Computed values

Calculations on a surface Si atom (bonded to 3 Si, and to C of the adsorbate; 0.1 Å below the adsorbate-free surface's top heavy atom) beside reacted CF2 (turned into CHF2 (with H from the slab, on Si)) on (111) face of silicon whose topmost atoms each carry a single hydrogen atom (coverage 0.87 per nm²) with r2SCAN ΔSCF on r2SCAN+rVV10 geometries (remark: other products may be lower) yield a binding energy E_b of the silicon 2p3/2 level with respect to the vacuum level of the surface without adsorbates (calibrated to one measured line) of 104.24 eV, a ΔE_B(Si 2p3/2) relative to the substrate line of 0.25 eV, a Si 2p3/2 BE shift from the substrate line (initial-state part only) of 0.01 eV and a final-state (screening) contribution to the Si 2p3/2 binding energy shift from the substrate line of 0.24 eV. Calculations on a surface Si atom (bonded to 2 O and C, and to O of the adsorbate; 1.8 Å below the adsorbate-free surface's top heavy atom) beside reacted hexafluoroacetylacetone (enol) (turned into C6H5F6O2 (with CH3 from the slab, on Si)) on amorphous SiO2 surface with Si-CH3 species at an areal density of 4.1 nm⁻² (coverage 0.69 per nm²) with HSE06 ΔSCF on r2SCAN+rVV10 geometries (remark: its lab check passed, but had no case like this; one small patch, and a learned potential made the glass; other products may be lower) yield a binding energy E_b of the silicon 2p3/2 level with respect to the vacuum level of the surface without adsorbates (calibrated to one measured line) of 107.54 eV and a ΔE_B(Si 2p3/2) relative to the substrate line of -0.57 eV. With RPBE ΔSCF on r2SCAN+rVV10 geometries, we obtain for a surface Si atom (bonded to 4 Ni and Si, and to Cl of the adsorbate; level with the adsorbate-free surface's top heavy atom) beside intact adsorbed WOCl4 on clean NiSi(010) (Pnma setting, b the shortest axis) (coverage 0.89 per nm²) (remark: its lab check passed, but had no case like this; the thin slab distorts; the surface is metastable, as it has a lower form; at best metastable, as a reacted form is lower) a Si 2p3/2 BE (vs. E_F, one-point calibration to experiment) of 99.91 eV and a ΔE_B(Si 2p3/2) relative to the substrate line of 0.23 eV. With r2SCAN ΔSCF on r2SCAN+rVV10 geometries, we obtain for a surface Si atom (bonded to H and 3 N; 0.2 Å below the adsorbate-free surface's top heavy atom; one of 2 alike) beside reacted SiH4 (split into SiH3 (on N and Si) and H (on Si)) on bare β-Si3N4(0001) (coverage 0.67 per nm²) (remark: its lab check passed, but had no case like this; the surface is metastable, as it has a lower form; other products may be lower) a binding energy E_b of the silicon 2p3/2 level with respect to the vacuum level of the surface without adsorbates (calibrated to one measured line) of 107.23 eV, a ΔE_B(Si 2p3/2) relative to the substrate line of 0.42 eV, a Si 2p3/2 BE shift from the substrate line (initial-state part only) of 0.28 eV and a final-state (screening) contribution to the Si 2p3/2 binding energy shift from the substrate line of 0.14 eV.